With DFT-PBEsol, we obtain for a WTi(100) slab in Cmmm, orthorhombic (11.0 Å thick) a surface energy per unit area of 2.89 J m-2.